{"compound": "low-density amorphous structure of InGaZnO4 at 5.24 grams per cubic centimetre", "system": "nearest metal to an H on metal at an O vacancy holding one H (charge +1)", "method": "r2SCAN", "remark": "such values missed their lab check; a learned potential made the glass; some sites aren't minima in HSE06; some sites include a lasting rearrangement of the glass", "average absolute value of e²qQ/h (C_Q) for ⁶⁷Zn at 7 such sites occupied by zinc [MHz]": 19.3, "unsigned ⁶⁷Zn QCC (C_Q), min. over 7 Zn sites [MHz]": 12.6, "maximum magnitude of the ⁶⁷Zn quadrupolar coupling constant C_Q over 7 sites where that atom is Zn [MHz]": 30.8, "site-to-site variation in the absolute ⁶⁷Zn quadrupole coupling constant C_Q (1σ, 7 zinc sites) [MHz]": 6.0, "absolute ⁷¹Ga C_Q (mean of 13 sites where that metal is Ga) [MHz]": 15.5, "lower end of the range of unsigned ⁷¹Ga quadrupole couplings C_Q at 13 such gallium sites [MHz]": 4.9}